Computed values

At the dielectric-dependent PBE0 level, amorphous Y2O3 on monolayer MoSe2 (remark: a learned potential made the glass; this method failed its lab check) shows a calculated insulator gap of 5.464 eV.
According to dielectric-dependent PBE0, Ge with an a-Si0.8La0.2O1.9 overlayer (remark: a learned potential made the glass; this method failed its lab check) has a calculated insulator gap of 8.169 eV.
According to dielectric-dependent PBE0, amorphous Sc0.6Ge0.4O1.7 on 4H-SiC (remark: a learned potential made the glass) has a calculated insulator gap of 6.048 eV.
At the dielectric-dependent PBE0 level, amorphous Lu0.7Ga0.3O1.09N0.27 on Si (remark: a learned potential made the glass; this method failed its lab check) shows a calculated insulator gap of 4.192 eV.
According to dielectric-dependent PBE0, 4H-SiC with an a-Sr0.8Nb0.2O1.3 overlayer (remark: a learned potential made the glass) has a calculated insulator gap of 5.031 eV.
At the dielectric-dependent PBE0 level, Si3Ge with an a-Al0.7Ta0.3O1.8 overlayer (remark: a learned potential made the glass; this method failed its lab check) shows a calculated insulator gap of 6.644 eV.
According to dielectric-dependent PBE0, 4H-SiC with an a-Al2Zn2O5 overlayer (remark: a learned potential made the glass) has a calculated insulator gap of 5.299 eV.
At the dielectric-dependent PBE0 level, amorphous Hf0.7Nd0.3O1.85 on 4H-SiC (remark: a learned potential made the glass; 4f levels left out) shows a calculated insulator gap of 5.842 eV.
At the dielectric-dependent PBE0 level, monolayer WSe2 with an a-In2O3 overlayer (remark: a learned potential made the glass; this method failed its lab check) shows a calculated insulator gap of 2.353 eV.
According to dielectric-dependent PBE0, GaN with an a-Zr0.9Dy0.1O1.95 overlayer (remark: a learned potential made the glass; 4f levels left out) has a calculated insulator gap of 5.498 eV.
At the dielectric-dependent PBE0 level, GaN with an a-Ga0.9Si0.1O1.13N0.28 overlayer (remark: a learned potential made the glass) shows a calculated insulator gap of 3.963 eV.
According to dielectric-dependent PBE0, monolayer MoS2 with an a-Ta0.7Hf0.3O2.35 overlayer (remark: a learned potential made the glass; this method failed its lab check) has a calculated insulator gap of 5.747 eV.
At the dielectric-dependent PBE0 level, InAs with an a-Si0.8Hf0.2O2 overlayer (remark: a learned potential made the glass; this method failed its lab check) shows a calculated insulator gap of 8.956 eV.
At the dielectric-dependent PBE0 level, InAs with an a-Al0.6Zr0.4O1.46N0.16 overlayer (remark: a learned potential made the glass; this method failed its lab check) shows a calculated insulator gap of 5.757 eV.
At the dielectric-dependent PBE0 level, amorphous Ta0.9Ca0.1O2.35 on SiGe3 (remark: a learned potential made the glass; this method failed its lab check) shows a calculated insulator gap of 5.727 eV.
According to dielectric-dependent PBE0, 4H-SiC with an a-Ti0.8Sr0.2O1.8 overlayer (remark: a learned potential made the glass) has a calculated insulator gap of 4.986 eV.
At the dielectric-dependent PBE0 level, 4H-SiC with an a-Y0.6Ti0.4O1.7 overlayer (remark: a learned potential made the glass) shows a calculated insulator gap of 5.471 eV.
At the dielectric-dependent PBE0 level, SiGe3 with an a-Ta0.8Al0.2O2.3 overlayer (remark: a learned potential made the glass; this method failed its lab check) shows a calculated insulator gap of 5.666 eV.
At the dielectric-dependent PBE0 level, GaN with an a-Hf2Nb2O9 overlayer (remark: a learned potential made the glass) shows a calculated insulator gap of 5.485 eV.
At the dielectric-dependent PBE0 level, GaN with an a-MgSiO3 overlayer (remark: a learned potential made the glass) shows a calculated insulator gap of 7.860 eV.
According to dielectric-dependent PBE0, Si with an a-Zr0.6Zn0.4O1.6 overlayer (remark: a learned potential made the glass; this method failed its lab check) has a calculated insulator gap of 5.286 eV.
At the dielectric-dependent PBE0 level, amorphous Hf0.7Ga0.3O1.85 on 4H-SiC (remark: a learned potential made the glass) shows a calculated insulator gap of 5.968 eV.
At the dielectric-dependent PBE0 level, amorphous CaO on monolayer WS2 (remark: a learned potential made the glass; this method failed its lab check) shows a calculated insulator gap of 4.768 eV.
At the dielectric-dependent PBE0 level, Si with an a-Ta0.7Al0.3O2.2 overlayer (remark: a learned potential made the glass; this method failed its lab check) shows a calculated insulator gap of 6.087 eV.
At the dielectric-dependent PBE0 level, GaN with an a-Si0.5Zr0.5O1.45N0.36 overlayer (remark: a learned potential made the glass) shows a calculated insulator gap of 5.755 eV.
According to dielectric-dependent PBE0, 4H-SiC with an a-TaO1.82N0.45 overlayer (remark: a learned potential made the glass) has a calculated insulator gap of 4.175 eV.
According to dielectric-dependent PBE0, 4H-SiC with an a-Mg0.8Si0.2O1.2 overlayer (remark: a learned potential made the glass) has a calculated insulator gap of 6.614 eV.
According to dielectric-dependent PBE0, GaN with an a-Nb0.8Sn0.2O2.4 overlayer (remark: a learned potential made the glass) has a calculated insulator gap of 5.285 eV.
According to dielectric-dependent PBE0, 4H-SiC with an a-Sm0.7Nb0.3O1.8 overlayer (remark: a learned potential made the glass; 4f levels left out) has a calculated insulator gap of 5.380 eV.
According to dielectric-dependent PBE0, Si with an a-Ga0.7Mg0.3O1.16N0.13 overlayer (remark: a learned potential made the glass; this method failed its lab check) has a calculated insulator gap of 4.572 eV.
At the dielectric-dependent PBE0 level, Si with an a-B0.7Si0.3ON0.43 overlayer (remark: a learned potential made the glass; this method failed its lab check) shows a calculated insulator gap of 7.870 eV.
According to dielectric-dependent PBE0, InSb with an a-B0.9Y0.1O1.5 overlayer (remark: a learned potential made the glass; this method failed its lab check) has a calculated insulator gap of 9.209 eV.